Calculated properties

Task: estimate the vdW-DF-cx result for K2LaLuTe4 in C2/m (remark: doubtful: it includes the strain energy of another functional's geometry).
Answer: formation energy from the elements -1.44 eV/atom

Q: What does PET-MAD-S 1.6 (machine-learned potential) give for Sn4C3Ge in Amm2?
A: The formation energy from the elements is 0.78 eV/atom.

Q: What does PBE give for cubic BaSrZr2O6 in Fm-3m, no. 225?
A: The formation energy from the elements is -3.40 eV/atom.

Q: What does PBEsol give for orthorhombic WMoS6 in Pmma, no. 51 (remark: doubtful: it relaxed to a cell whose proportions differ from the given one's by over 8%)?
A: The formation energy from the elements is -0.11 eV/atom.

Q: What does PBEsol give for orthorhombic Pb3CdSeTe3 in Pmmm, no. 47?
A: The formation energy from the elements is -0.37 eV/atom.

Q: What does vdW-DF-cx give for cubic CaSrRu2O6 in Fm-3m, no. 225 (remark: doubtful: it includes the strain energy of another functional's geometry)?
A: The formation energy from the elements is -1.91 eV/atom.

Task: estimate the SevenNet-0 (machine-learned potential) result for monoclinic Na2CuSi2O6 in P21/c, no. 14.
Answer: formation energy from the elements -2.16 eV/atom

Q: What does PBEsol give for Pt2HgCoO4 in P2/m?
A: The formation energy from the elements is -0.43 eV/atom.

Task: estimate the r2SCAN result for orthorhombic Pb6C5Ge in Pmm2, no. 25.
Answer: formation energy from the elements 1.24 eV/atom

Task: estimate the PET-OMat-S+D3(BJ) (machine-learned potential) result for InAlSb2 in P3m1.
Answer: formation energy from the elements -0.03 eV/atom

Q: What does LDA give for ZnSnO2 in P4mm (remark: doubtful: it includes the strain energy of another functional's geometry)?
A: The formation energy from the elements is -1.33 eV/atom.

Q: What does PBE give for orthorhombic AgInSTe in I212121, no. 24 (remark: doubtful: it includes the strain energy of another functional's geometry)?
A: The formation energy from the elements is -0.31 eV/atom.

Task: estimate the PBEsol result for orthorhombic Hf3GeO8 in Pmmm, no. 47.
Answer: formation energy from the elements -2.96 eV/atom

Task: estimate the LDA result for monoclinic HfPtS4 in P2/m, no. 10 (remark: doubtful: it includes the strain energy of another functional's geometry).
Answer: formation energy from the elements -1.08 eV/atom

Task: estimate the PBE result for ScCr4Mn in P-3m1.
Answer: formation energy from the elements 0.19 eV/atom

Task: estimate the r2SCAN+rVV10 result for Bi4S3Te3 in R3m.
Answer: formation energy from the elements -0.39 eV/atom

Task: estimate the PET-OMat-S (machine-learned potential) result for hexagonal ScFeGe in P-62m, no. 189 (remark: doubtful: it relaxed to a cell whose proportions differ from the given one's by over 8%).
Answer: formation energy from the elements -0.57 eV/atom

Q: What does PBE give for triclinic Sc2InGaO6 in P1, no. 1 (P1-type order, 50% pairs of dissimilar atoms)?
A: The formation energy from the elements is -2.51 eV/atom.

Q: What does PBEsol give for orthorhombic CoCu3 in Pmmm, no. 47?
A: The formation energy from the elements is 0.13 eV/atom.

Task: estimate the PBEsol+D3(BJ) result for Zn2GaAl3O8 in Cm (remark: doubtful: it includes the strain energy of another functional's geometry).
Answer: formation energy from the elements -2.36 eV/atom

Task: estimate the PBE result for hexagonal NbSeTe in P63mc, no. 186 (remark: doubtful: it includes the strain energy of another functional's geometry).
Answer: formation energy from the elements -0.61 eV/atom

Task: estimate the PET-MAD-S 1.6 (machine-learned potential) result for tetragonal Ca3Hf3Si2C2 in P-4m2, no. 115.
Answer: formation energy from the elements -0.28 eV/atom

Q: What does PBEsol give for Sr2HfPbO6 in Fm-3m?
A: The formation energy from the elements is -2.60 eV/atom.

Task: estimate the PET-MAD-S 1.6 (machine-learned potential) result for KTlTe in Pnma.
Answer: formation energy from the elements -0.85 eV/atom

Task: estimate the LDA result for tetragonal MgZn4Se2Te3 in I-4m2, no. 119 (remark: doubtful: it includes the strain energy of another functional's geometry).
Answer: formation energy from the elements -0.60 eV/atom

Q: What does PBE give for Rb2ScAgCl6 in P4/mmm (remark: doubtful: it includes the strain energy of another functional's geometry)?
A: The formation energy from the elements is -1.78 eV/atom.

Q: What does r2SCAN give for tetragonal K2OsI5Br in I4mm, no. 107 (remark: doubtful: it includes the strain energy of another functional's geometry)?
A: The formation energy from the elements is -0.91 eV/atom.

Q: What does SevenNet-0 (machine-learned potential) give for tetragonal CsKNO8I in I-4m2, no. 119?
A: The formation energy from the elements is -0.54 eV/atom.

Task: estimate the MACE-MPA-0 (machine-learned potential) result for CuAlOSe in R3m (remark: doubtful: it includes the strain energy of another functional's geometry).
Answer: formation energy from the elements -0.91 eV/atom

Task: estimate the r2SCAN result for cubic CoNiSi in F-43m, no. 216 (remark: doubtful).
Answer: formation energy from the elements -0.01 eV/atom

Q: What does AM05 give for Y4Sc3InN8 in P2/m (remark: doubtful: it includes the strain energy of another functional's geometry)?
A: The formation energy from the elements is -1.76 eV/atom.

Task: estimate the rVV10 result for rhombohedral InSbSeTe2 in R3m, no. 160.
Answer: formation energy from the elements -0.24 eV/atom